Calculated properties

With PBEsol ΔSCF on r2SCAN+rVV10 geometries, we obtain for a surface Si atom (bonded to 3 N, and to O of the adsorbate; 1.4 Å below the adsorbate-free surface's top heavy atom) beside reacted MeSO3H (split into CH3O3S (on Si) and H (on N)) on amorphous Si3N4 with 4.3 NH2 and 4.3 NH per nm² (coverage 0.86 per nm²) (remark: its lab check passed, but had no case like this; one small patch, and a learned potential made the glass; the surface is metastable, as it has a lower form; other products may be lower) a core-level Si 2p3/2 binding energy (from the vacuum level of the adsorbate-free surface, calibrated to one measured line) of 106.12 eV and a core-level Si 2p3/2 binding-energy shift (relative to the substrate's own line) of 1.01 eV. Calculations on a surface Si atom (bonded to 3 Si, and to C of the adsorbate; 0.2 Å below the adsorbate-free surface's top heavy atom) beside reacted GaMe3 (split into C2H6Ga (on Si) and CH3 (on Si)) on bare Si(100), with buckled dimers (p(2×2)) (coverage 0.85 per nm²) with HSE06 ΔSCF on r2SCAN+rVV10 geometries (remark: its lab check passed, but had no case like this; other products may be lower) yield a core-level Si 2p3/2 binding energy (from the vacuum level of the adsorbate-free surface, calibrated to one measured line) of 104.40 eV and a core-level Si 2p3/2 binding-energy shift (relative to the substrate's own line) of 0.11 eV. Calculations on a Si atom (in C2H6ClSi; bonded to 2 C and Cl, and to 2 Ru of the surface) of reacted SiMe2Cl2 (split into C2H6ClSi (on Ru) and Cl (on Ru)) on bare Ru(0001) slab (adsorption density 0.99 nm⁻²) with r2SCAN ΔSCF on r2SCAN+rVV10 geometries (remark: its lab check passed, but had no case like this; other products may be lower) yield a core-level Si 2p3/2 binding energy (from the Fermi level, calibrated to one measured line) of 100.15 eV. With r2SCAN ΔSCF on r2SCAN+rVV10 geometries, we obtain for a Si atom (bonded to 3 Cl and Si, and to Si of the surface) of intact adsorbed Si2Cl6 on bare C54-TiSi2(001) (coverage 0.64 per nm²) (remark: its lab check passed, but had no case like this; the thin slab distorts; the surface is metastable, as it has a lower form; partly dissociated, with a bond stretched by over 18%; at best metastable, as a reacted form is lower; a bond of the surface opens) a core-level Si 2p3/2 binding energy (from the Fermi level, calibrated to one measured line) of 101.31 eV, a core-level Si 2p3/2 binding-energy shift (relative to the substrate's own line) of 2.34 eV, an initial-state part of the Si 2p3/2 shift (relative to the substrate's own line) of 2.04 eV and a final-state (screening) part of the Si 2p3/2 shift (relative to the substrate's own line) of 0.30 eV. With HSE06 ΔSCF on r2SCAN+rVV10 geometries, we obtain for a surface Si atom (bonded to 3 O, and to F of the adsorbate; 1.1 Å below the adsorbate-free surface's top heavy atom) beside reacted F2 (split into FHO (with OH from the slab, with no bond to the surface) and F (on Si)) on alpha-quartz SiO2(0001) bearing 9.7 geminal silanol groups per square nanometer (adsorption density 0.70 nm⁻²) (remark: its lab check passed, but had no case like this; other products may be lower) a core-level Si 2p3/2 binding energy (from the vacuum level of the adsorbate-free surface, calibrated to one measured line) of 109.23 eV and a core-level Si 2p3/2 binding-energy shift (relative to the substrate's own line) of 0.50 eV. With r2SCAN ΔSCF on r2SCAN+rVV10 geometries, we obtain for a surface Si atom (bonded to H, Si and Ge, and to O of the adsorbate; level with the adsorbate-free surface's top heavy atom) beside reacted SOCl2 (split into ClOS (on Si) and Cl (on Ge)) on Si0.5Ge0.5(100)-(2×1), with one H on each dimer atom (coverage 0.82 per nm²) (remark: its lab check passed, but had no case like this; one random arrangement of the alloy; other products may be lower) a core-level Si 2p3/2 binding energy (from the vacuum level of the adsorbate-free surface, calibrated to one measured line) of 104.95 eV, a core-level Si 2p3/2 binding-energy shift (relative to the substrate's own line) of 0.99 eV, an initial-state part of the Si 2p3/2 shift (relative to the substrate's own line) of 0.43 eV and a final-state (screening) part of the Si 2p3/2 shift (relative to the substrate's own line) of 0.56 eV. With r2SCAN ΔSCF on r2SCAN+rVV10 geometries, we obtain for a surface Si atom (bonded to 4 Co and 2 Si, and to N of the adsorbate; 1.3 Å below the adsorbate-free surface's top heavy atom) beside reacted NF3 (split into N (on Co and Si) and 3 × F (on Si)) on clean Si-Co-Si trilayer-terminated CoSi2(111) (adsorption density 0.91 nm⁻²) (remark: its lab check passed, but had no case like this; other products may be lower) a core-level Si 2p3/2 binding energy (from the Fermi level, calibrated to one measured line) of 99.92 eV, a core-level Si 2p3/2 binding-energy shift (relative to the substrate's own line) of 0.53 eV, an initial-state part of the Si 2p3/2 shift (relative to the substrate's own line) of 0.32 eV and a final-state (screening) part of the Si 2p3/2 shift (relative to the substrate's own line) of 0.21 eV. With r2SCAN ΔSCF on r2SCAN+rVV10 geometries, we obtain for a Si atom (bonded to C and 3 Cl) of gaseous trichloro(methyl)silane (SiMeCl3) (free molecule) a core-level Si 2p3/2 binding energy (from the vacuum level, calibrated to one measured line) of 109.15 eV, a core-level Si 2p3/2 binding-energy shift (relative to Si bonded to 4 H in gaseous SiH4) of 2.05 eV, an initial-state part of the Si 2p3/2 shift (relative to Si bonded to 4 H in gaseous SiH4) of 2.67 eV and a final-state (screening) part of the Si 2p3/2 shift (relative to Si bonded to 4 H in gaseous SiH4) of -0.62 eV. With HSE06 ΔSCF on r2SCAN+rVV10 geometries, we obtain for a Si atom (bonded to 4 O, and to O of the surface) of intact adsorbed Si(OEt)4 on amorphous InGaZnO4 with 6.9 OH groups/nm² (adsorption density 0.86 nm⁻²) (remark: its lab check passed, but had no case like this; one small patch, and a learned potential made the glass; the surface is metastable, as it has a lower form; partly dissociated, with a bond stretched by over 18%; a bond of the surface opens) a core-level Si 2p3/2 binding energy (from the vacuum level of the adsorbate-free surface, calibrated to one measured line) of 106.92 eV. Calculations on a Si atom (bonded to 2 Cl, and to 2 Ni of the surface) of intact adsorbed SiH2Cl2 on clean NiAl(110) (adsorption density 1.08 nm⁻²) with r2SCAN ΔSCF on r2SCAN+rVV10 geometries (remark: its lab check passed, but had no case like this; partly dissociated, with a bond stretched by over 18%) yield a core-level Si 2p3/2 binding energy (from the Fermi level, calibrated to one measured line) of 101.46 eV. With HSE06 ΔSCF on r2SCAN+rVV10 geometries, we obtain for a Si atom (bonded to 2 Cl) of gaseous silicon dichloride (SiCl2) (isolated molecule) a core-level Si 2p3/2 binding energy (from the vacuum level, calibrated to one measured line) of 109.43 eV and a core-level Si 2p3/2 binding-energy shift (relative to Si bonded to 4 H in gaseous SiH4) of 2.33 eV. Calculations on a surface Si atom (bonded to 4 Ni and Si, and to O of the adsorbate; 0.1 Å above the adsorbate-free surface's top heavy atom; one of 2 alike) beside reacted acetic acid (split into C2H3O (on Ni and Si) and OH (on Si)) on clean NiSi(010) (Pnma setting, b the shortest axis) (adsorption density 0.89 nm⁻²) with PBEsol ΔSCF on r2SCAN+rVV10 geometries (remark: its lab check passed, but had no case like this; the thin slab distorts; the surface is metastable, as it has a lower form; other products may be lower) yield a core-level Si 2p3/2 binding energy (from the Fermi level, calibrated to one measured line) of 99.89 eV and a core-level Si 2p3/2 binding-energy shift (relative to the substrate's own line) of 0.12 eV. Calculations on a Si atom (bonded to H and 3 Cl) of intact adsorbed SiHCl3 on bare W(110) slab (adsorption density 0.88 nm⁻²) with r2SCAN ΔSCF on r2SCAN+rVV10 geometries (remark: its lab check passed, but had no case like this; at best metastable, as a reacted form is lower) yield a core-level Si 2p3/2 binding energy (from the Fermi level, calibrated to one measured line) of 103.05 eV.